DFT-HSE06 gives Mg3Zn3S2Se2Te2 (P1) (remark: doubtful: it includes the strain energy of another functional's geometry) an enthalpy of mixing ΔH_mix from the Cm end members Zn3SSeTe and Mg3SSeTe of 17.39 meV atom⁻¹.